Simulation summary

Formula; Symmetry; System; Method; Remark; Result
V₂CSn MAX phase; -; -; HSE; -; "DOS near EF (about ±0.2 eV) 0.382 states/eV per atom; shear modulus (VRH average) 81.14 GPa; Young's modulus (Voigt–Reuss–Hill average) 206.5 GPa; C11 252.3 GPa; C12 121.4 GPa; C13 84.33 GPa"
ordered Sn₀.₁₂₅Ge₀.₁₂₅Si₀.₇₅; R3, no. 146; -; vdW-DF; -; DOS near EF (about ±0.2 eV) 0.143 states/eV per atom
Ge₈SiC; Imm2, no. 44; -; vdW-DF-C09; -; DOS near EF (about ±0.2 eV) 0.101 states/eV per atom
Au₂InSn intermetallic; I4̄m2, no. 119; on the lattice of Au2PdSn; r²SCAN; -; "DOS near EF (about ±0.2 eV) 0.321 states/eV per atom; Fermi-surface average of vF 11.53 10⁵ m/s; direction-averaged ωp 8.560 eV; bare in-plane plasma frequency ωp,ab 8.728 eV; bare c-axis plasma frequency ωp,c 8.213 eV; orientationally averaged ρλ figure of merit 8.339 10⁻¹⁶ Ω m²"
BaFe2SbAs; I4mm; on the lattice of BaMn2SbAs; PBEsol+SOC; -; "DOS near EF (about ±0.2 eV) 0.995 states/eV per atom; maximum local spin moment 0.498 μ_B; largest orbital moment magnitude on any atom 0.015 μ_B"
AlZr3; P63/mmc; -; HSE; -; DOS near EF (about ±0.2 eV) 0.467 states/eV per atom
Sc₃Co₂Ga intermetallic; P4/mmm, no. 123; -; HSE; -; "DOS near EF (about ±0.2 eV) 0.337 states/eV per atom; maximum local spin moment 1.650 μ_B"
BaPtZn2Sn; I4mm; -; GGA-PBEsol; -; "DOS near EF (about ±0.2 eV) 0.468 states/eV per atom; shear modulus (VRH average) 20.29 GPa; Young's modulus (Voigt–Reuss–Hill average) 55.50 GPa; C11 115.5 GPa; C12 26.26 GPa; C13 62.93 GPa"
BaSrPtZn intermetallic; R3m, no. 160; -; vdW-DF-cx; -; DOS near EF (about ±0.2 eV) 0.682 states/eV per atom
Ru₂CuAl intermetallic; Fm3̄m, no. 225; -; r²SCAN; -; "DOS near EF (about ±0.2 eV) 1.171 states/eV per atom; Fermi-surface average of vF 3.696 10⁵ m/s"
AgTeF₆; Fm3̄m, no. 225; +2.4% biaxial strain in the (111) plane; WC; -; DOS near EF (about ±0.2 eV) 0.174 states/eV per atom
AuCu₆Zn intermetallic; P4/mmm, no. 123; on the lattice of NiCu6Zn; GGA-PBEsol; -; DOS near EF (about ±0.2 eV) 0.250 states/eV per atom
CuIn intermetallic; P6₃/mmc, no. 194; +3% uniaxial strain along [1-100]; LDA; -; "DOS near EF (about ±0.2 eV) 0.412 states/eV per atom; Fermi-surface average of vF 10.60 10⁵ m/s; strain energy Es 1.659 meV/atom; σ (uniaxial, tension positive) 1.058 GPa"
ReCrB2; Amm2; -; WC; -; "DOS near EF (about ±0.2 eV) 0.606 states/eV per atom; Fermi-surface average of vF 4.294 10⁵ m/s"
TiRu2P2; I4/mmm; -; rSCAN; -; DOS near EF (about ±0.2 eV) 0.511 states/eV per atom
CMo2; P-3m1; +1.5% biaxial strain in the (10-10) plane, other dimensions held; HSE; -; "DOS near EF (about ±0.2 eV) 0.401 states/eV per atom; Fermi-surface average of vF 7.416 10⁵ m/s; strain energy Es 12.39 meV/atom; mean in-plane stress σ∥ (positive = tensile) 10.32 GPa"
Ti₂Ru₃AgAl₂ intermetallic; P4/mmm, no. 123; -; r²SCAN; -; DOS near EF (about ±0.2 eV) 0.221 states/eV per atom
Ga₄AlN₄P; R3m, no. 160; -; HSE12s; -; DOS near EF (about ±0.2 eV) 0.052 states/eV per atom
Sn₂Si₂CGe₃; Amm2, no. 38; -3% uniaxial strain along [001]; LDA; doubtful: the k-mesh, or the interpolation on it, may be too coarse; DOS near EF (about ±0.2 eV) 0.151 states/eV per atom
MoIr₂ intermetallic; Cmcm, no. 63; -; HISS+SOC; -; DOS near EF (about ±0.2 eV) 0.478 states/eV per atom
FeIr2Cd3; P4/mmm; -; LDA; not the ground state; "DOS near EF (about ±0.2 eV) 0.770 states/eV per atom; spin polarisation near the Fermi level -58.79 %; maximum local spin moment 2.509 μ_B"
Mg5Ga; R32; -; HISS; -; DOS near EF (about ±0.2 eV) 0.320 states/eV per atom
Ti₂WAl₃ intermetallic; P3̄m1, no. 164; -; HSE; -; DOS near EF (about ±0.2 eV) 0.272 states/eV per atom
PtPdPb₄ intermetallic; P4/mmm, no. 123; -; GGA-PBEsol; -; DOS near EF (about ±0.2 eV) 0.514 states/eV per atom
ZnPd2In; Fm-3m; -; GGA-PBEsol; -; "DOS near EF (about ±0.2 eV) 0.360 states/eV per atom; Fermi-surface average of vF 9.887 10⁵ m/s; direction-averaged ωp 7.909 eV; orientationally averaged ρλ figure of merit 8.100 10⁻¹⁶ Ω m²"
lanthanum oxide LaO₂; I4/mmm, no. 139; -; OFR2; -; "DOS near EF (about ±0.2 eV) 0.398 states/eV per atom; Fermi-surface average of vF 5.350 10⁵ m/s"
TiNbMoZn; P4mm; -; rVV10; -; "DOS near EF (about ±0.2 eV) 0.902 states/eV per atom; Fermi-surface average of vF 2.716 10⁵ m/s"
rutile iridium oxide; -; -1% uniaxial strain along [110]; SCAN; -; DOS near EF (about ±0.2 eV) 0.467 states/eV per atom
TaMoCo2; Pmmm; -; LDA; -; DOS near EF (about ±0.2 eV) 0.974 states/eV per atom
Al₅P₂As₂Bi; R3m, no. 160; -0.5% biaxial strain in the (0001) plane; GGA-PBEsol; -; "DOS near EF (about ±0.2 eV) 0.093 states/eV per atom; strain energy Es 0.526 meV/atom; mean in-plane stress σ∥ (positive = tensile) -0.682 GPa"
Ca₄Zn intermetallic; I4/mmm, no. 139; -; r²SCAN; -; "DOS near EF (about ±0.2 eV) 0.985 states/eV per atom; shear modulus (VRH average) 15.14 GPa; Young's modulus (Voigt–Reuss–Hill average) 36.97 GPa; C11 49.55 GPa; C12 2.93 GPa; C13 14.88 GPa"
iron niobium fluoride FeNbF₆; Fm3̄m, no. 225; +1% biaxial strain in the (001) plane; r²SCAN; doubtful: the cells may be in different spin or electronic states, so their differences needn't come from the stated change; "DOS near EF (about ±0.2 eV) 0.587 states/eV per atom; maximum local spin moment 3.565 μ_B; strain energy Es -9.405 meV/atom; mean in-plane stress σ∥ (positive = tensile) 0.312 GPa"